Computed values

[r²SCAN+rVV10 shifted to the HSE06 gap] potassium copper protactinium telluride (K2Cu2PaTe4) (C2/m): long-wavelength refractive index = 2.72, high-frequency dielectric constant = 7.42, n at 589 nm = 3.15, birefringence Δn at long wavelengths = 0.277, Δn(589 nm) = 0.641, direct optical absorption onset E_onset at 1 μm⁻¹ = 1.76 eV
[r²SCAN shifted to the HSE06 gap] gadolinium yttrium oxide (Gd7YO12) (I212121): long-wavelength refractive index = 1.95, high-frequency dielectric constant = 3.79, n at 589 nm = 1.98, birefringence Δn at long wavelengths = 0.000, Δn(589 nm) = 0.000, ν_d = 41
[r²SCAN shifted to the HSE06 gap + spin-orbit coupling] bismuth titanium niobium oxide (BiTiNbO6) (P-31c): long-wavelength refractive index = 2.42, high-frequency dielectric constant = 5.88, n at 589 nm = 2.56, birefringence Δn at long wavelengths = 0.043, Δn(589 nm) = 0.035, direct optical absorption onset E_onset at 1 μm⁻¹ = 2.86 eV
[r²SCAN+rVV10 shifted to the HSE06 gap] Rb2SnBr2F4 (I4/mmm): long-wavelength refractive index = 1.62, high-frequency dielectric constant = 2.63, n at 589 nm = 1.64, birefringence Δn at long wavelengths = 0.115, Δn(589 nm) = 0.130, ν_d = 43
[r²SCAN shifted to the HSE06 gap] MoK2As2O9 (P21/c): long-wavelength refractive index = 1.77, high-frequency dielectric constant = 3.12, n at 589 nm = 1.80, birefringence Δn at long wavelengths = 0.130, Δn(589 nm) = 0.141, ν_d = 30
[r²SCAN+rVV10 shifted to the HSE06 gap] C15H14BrNO2 (P-1): long-wavelength refractive index = 1.79, high-frequency dielectric constant = 3.22, n at 589 nm = 1.84, birefringence Δn at long wavelengths = 0.334, Δn(589 nm) = 0.377, ν_d = 23
[r²SCAN shifted to the HSE06 gap] Na3Sb3O14As2 (P21/c): long-wavelength refractive index = 1.77, high-frequency dielectric constant = 3.12, n at 589 nm = 1.80, birefringence Δn at long wavelengths = 0.032, Δn(589 nm) = 0.033, ν_d = 38
[r²SCAN shifted to the HSE06 gap] FrP2IO8 (C2/m): long-wavelength refractive index = 1.88, high-frequency dielectric constant = 3.55, n at 589 nm = 1.96, birefringence Δn at long wavelengths = 0.086, Δn(589 nm) = 0.108, ν_d = 16
[r²SCAN shifted to the HSE06 gap] silver dichromate (P-1): long-wavelength refractive index = 2.50, high-frequency dielectric constant = 6.27, n at 589 nm = 2.86, birefringence Δn at long wavelengths = 0.394, Δn(589 nm) = 0.657, direct optical absorption onset E_onset at 1 μm⁻¹ = 2.56 eV
[r²SCAN+rVV10 shifted to the HSE06 gap] AlSeCl7 (P1): long-wavelength refractive index = 1.90, high-frequency dielectric constant = 3.62, n at 589 nm = 1.97, birefringence Δn at long wavelengths = 0.051, Δn(589 nm) = 0.057, ν_d = 18
[r²SCAN+rVV10 shifted to the HSE06 gap] RbH2Cl (Pmmn): long-wavelength refractive index = 1.51, high-frequency dielectric constant = 2.29, n at 589 nm = 1.53, birefringence Δn at long wavelengths = 0.034, Δn(589 nm) = 0.035, ν_d = 50
[r²SCAN+rVV10 shifted to the HSE06 gap] PbNa4Ge2Se6 (C2): long-wavelength refractive index = 2.51, high-frequency dielectric constant = 6.29, n at 589 nm = 2.77, birefringence Δn at long wavelengths = 0.122, Δn(589 nm) = 0.056, direct optical absorption onset E_onset at 1 μm⁻¹ = 2.30 eV
[r²SCAN shifted to the HSE06 gap] Ba2PbSi2O6(SO4) (Pnma): long-wavelength refractive index = 1.73, high-frequency dielectric constant = 3.00, n at 589 nm = 1.76, birefringence Δn at long wavelengths = 0.019, Δn(589 nm) = 0.020, ν_d = 47
[r²SCAN shifted to the HSE06 gap] cesium mercury fluoride (Cs2HgF6) (P63mc): long-wavelength refractive index = 1.74, high-frequency dielectric constant = 3.03, n at 589 nm = 1.83, birefringence Δn at long wavelengths = 0.031, Δn(589 nm) = 0.049, direct optical absorption onset E_onset at 1 μm⁻¹ = 2.66 eV
[r²SCAN shifted to the HSE06 gap] lanthanum zinc fluoride (LaZnF5) (C2/c): long-wavelength refractive index = 1.47, high-frequency dielectric constant = 2.17, n at 589 nm = 1.48, birefringence Δn at long wavelengths = 0.017, Δn(589 nm) = 0.018, ν_d = 85
[r²SCAN+U shifted to the HSE06 gap] CrSn2V3P6O24 (P1): long-wavelength refractive index = 2.02, high-frequency dielectric constant = 4.07, n at 589 nm = 1.98, birefringence Δn at long wavelengths = 0.196, Δn(589 nm) = 0.319, direct optical absorption onset E_onset at 1 μm⁻¹ = 1.49 eV
[r²SCAN shifted to the HSE06 gap] Li7RbSi2O8 (C2/m): long-wavelength refractive index = 1.59, high-frequency dielectric constant = 2.52, n at 589 nm = 1.60, birefringence Δn at long wavelengths = 0.009, Δn(589 nm) = 0.010, ν_d = 67
[r²SCAN+rVV10 shifted to the HSE06 gap] C13H12F3N5 (P-1): long-wavelength refractive index = 1.78, high-frequency dielectric constant = 3.16, n at 589 nm = 1.86, birefringence Δn at long wavelengths = 0.556, Δn(589 nm) = 0.706, direct optical absorption onset E_onset at 1 μm⁻¹ = 3.53 eV
[r²SCAN+U shifted to the HSE06 gap] MoO5P (Pnma): long-wavelength refractive index = 1.97, high-frequency dielectric constant = 3.87, n at 589 nm = 2.04, birefringence Δn at long wavelengths = 0.204, Δn(589 nm) = 0.233, direct optical absorption onset E_onset at 1 μm⁻¹ = 2.92 eV
[r²SCAN shifted to the HSE06 gap] strontium bismuth gallium oxide (SrBiGaO5) (C2/c): long-wavelength refractive index = 2.00, high-frequency dielectric constant = 4.01, n at 589 nm = 2.10, birefringence Δn at long wavelengths = 0.032, Δn(589 nm) = 0.053, direct optical absorption onset E_onset at 1 μm⁻¹ = 2.87 eV
[r²SCAN+U+rVV10 shifted to the HSE06 gap] sodium iron chloride (NaFe2Cl6) (C2): long-wavelength refractive index = 1.80, high-frequency dielectric constant = 3.25, n at 589 nm = 1.87, birefringence Δn at long wavelengths = 0.041, Δn(589 nm) = 0.083, direct optical absorption onset E_onset at 1 μm⁻¹ = 2.64 eV
[r²SCAN+rVV10 shifted to the HSE06 gap] Cs3La2BiSe6 (C2/m): long-wavelength refractive index = 2.43, high-frequency dielectric constant = 5.88, n at 589 nm = 2.62, birefringence Δn at long wavelengths = 0.129, Δn(589 nm) = 0.186, ν_d = 8.9
[r²SCAN shifted to the HSE06 gap] Rb3NpP2O8 (C2/m): long-wavelength refractive index = 1.64, high-frequency dielectric constant = 2.69, n at 589 nm = 1.66, birefringence Δn at long wavelengths = 0.026, Δn(589 nm) = 0.035, ν_d = 46
[r²SCAN shifted to the HSE06 gap] lanthanum pentaphosphate (P21/c): long-wavelength refractive index = 1.59, high-frequency dielectric constant = 2.54, n at 589 nm = 1.60, birefringence Δn at long wavelengths = 0.021, Δn(589 nm) = 0.022, ν_d = 81